Calculated properties

Within r2SCAN with HSE06's shift, non-crystalline (Nb₂O₅)₀.₅₇₁(La₂O₃)₀.₃₃₃(TiO₂)₀.₀₉₅ (remark: a learned potential made the glass) is found to have a calculated Tauc gap of 4.39 eV and a refractive index at 633 nm of 2.124. non-crystalline In₂₀Ge₁₂As₉Te₅₉ (at.%) was studied in r²SCAN (remark: a learned potential made the glass), where its static dielectric constant ε_0 equals 24.0. non-crystalline Ta₂O₅–Al₂O₃ (94 mol% Ta₂O₅, 6 mol% Al₂O₃) was studied in r²SCAN (remark: a learned potential made the glass), where its static dielectric constant ε_0 equals 17.9. Within r2SCAN+rVV10, non-crystalline (SiO₂)₀.₆₅₅(La₂O₃)₀.₁₂₇(P₂O₅)₀.₀₈₅(CaO)₀.₁₃₃ (remark: a learned potential made the glass) is found to have a mass density of 3.443 g/cc, a tensile modulus of 71.3 GPa, a mean coordination of the cations of 4.95, an avg. bond length of 1.998 Å and an energy of formation ΔE_f of -3.13 eV per atom. non-crystalline Si₀.₃₄Hf₀.₂₉Al₀.₂₂La₀.₁₅O₀.₈N₀.₆₈ was studied in r2SCAN with HSE06's shift (remark: a learned potential made the glass), where its calculated Tauc gap equals 3.96 eV and its refractive index at 633 nm equals 2.087. a-Ni₇₉Ti₁₄B₇ (at.%) was studied in r²SCAN (remark: a learned potential made the glass), where its mass density equals 8.167 g/cc, its average coordination number equals 12.1, its avg. bond length equals 2.483 Å and its energy of formation ΔE_f equals -0.150 eV per atom. amorphous Zn76Hf24 oxide was studied in r2SCAN with HSE06's shift (remark: a learned potential made the glass), where its refractive index at 633 nm equals 2.005. a-Fe₇₄W₁₀B₁₆ (at.%) was studied in r²SCAN (remark: a learned potential made the glass), where its mass density equals 9.047 g/cc, its average coordination number equals 12.4, its avg. bond length equals 2.534 Å and its energy of formation ΔE_f equals 0.125 eV per atom. non-crystalline Si₀.₆₈Y₀.₁₈Al₀.₁₄O₁.₀₄N₀.₅₃ was studied in a learned potential, where its mass density equals 3.192 g/cc, its total atom concentration equals 78.52 atoms/nm³ and its average cation CN equals 4.472. Within r²SCAN, amorphous Al70P30 oxide (remark: a learned potential made the glass) is found to have a static dielectric constant ε_0 of 6.52. Within r2SCAN with HSE06's shift, amorphous Sn6Te74Se20 (remark: a learned potential made the glass; this method failed a lab check: Tauc gap, between like materials) is found to have a calculated Tauc gap of 0.579 eV. Within r2SCAN+rVV10, non-crystalline Sn₁₃Se₈₇ (at.%) (remark: a learned potential made the glass) is found to have a mass density of 4.480 g/cc, a tensile modulus of 14.1 GPa, an average coordination number of 2.28, an avg. bond length of 2.461 Å and an energy of formation ΔE_f of -0.0532 eV per atom. Within r²SCAN, a-La–Hf–O–N (42.1 at.% La, 2.2 at.% Hf, 31.7 at.% O and 23.9 at.% N) (remark: a learned potential made the glass) is found to have a static dielectric constant ε_0 of 31.0. Within r²SCAN, non-crystalline (SiO₂)₀.₈₃₇(Ta₂O₅)₀.₁₆₃ (remark: a learned potential made the glass) is found to have a calculated bandgap with tail states of 4.20 eV. Within r²SCAN, non-crystalline Y₀.₇₉Al₀.₂₁O₁.₃₅N₀.₁ (remark: a learned potential made the glass) is found to have a static dielectric constant ε_0 of 18.1. amorphous Al78Ca12Ge10 oxide was studied in r2SCAN with HSE06's shift (remark: a learned potential made the glass), where its calculated Tauc gap equals 5.05 eV and its refractive index at 633 nm equals 1.699. non-crystalline SnO₂–GeO₂ (76 mol% SnO₂, 24 mol% GeO₂) was studied in r2SCAN+rVV10 (remark: a learned potential made the glass), where its mass density equals 5.975 g/cc, its tensile modulus equals 103 GPa, its mean coordination of the cations equals 5.56, its avg. bond length equals 2.018 Å and its energy of formation ΔE_f equals -1.70 eV per atom. non-crystalline (Sc₂O₃)₀.₂₇₉(Al₂O₃)₀.₂₇₁(HfO₂)₀.₄₅ was studied in r²SCAN (remark: a learned potential made the glass), where its static dielectric constant ε_0 equals 16.2. Within r2SCAN+rVV10, non-crystalline Si₅₈N₃₃H₉ (density 2.258 g/cm³) (remark: a learned potential made the glass) is found to have a tensile modulus of 119 GPa, an average coordination number of 3.58, an avg. bond length of 2.004 Å, an energy of formation ΔE_f of -0.439 eV per atom and a P of -4.2 GPa. Within r²SCAN, amorphous Hf73Y16La11 oxide (remark: a learned potential made the glass) is found to have a static dielectric constant ε_0 of 19.1. Within HSE, non-crystalline Ge₆As₁₇Se₆₄.₇S₁₂.₃ (at.%) (remark: a learned potential made the glass) is found to have a calculated electronic gap not counting tail states of 2.39 eV. Within r2SCAN with HSE06's shift, non-crystalline Hf₀.₅₄Zr₀.₂Y₀.₁₅Si₀.₁₁O₁.₀₆N₀.₅₇ (remark: a learned potential made the glass) is found to have a calculated Tauc gap of 3.48 eV and a refractive index at 633 nm of 2.304. non-crystalline Te₈₀Si₂₀ was studied in r2SCAN with HSE06's shift (remark: a learned potential made the glass), where its refractive index at 1550 nm equals 3.607. Within r2SCAN+rVV10, non-crystalline (In₂O₃)₀.₂₈₂(ZnO)₀.₂₈₂(MgO)₀.₂₄₄(SnO₂)₀.₁₉₂ (remark: a learned potential made the glass) is found to have a mass density of 6.049 g/cc, a tensile modulus of 113 GPa, a mean coordination of the cations of 5.19, an avg. bond length of 2.092 Å and an energy of formation ΔE_f of -1.91 eV per atom.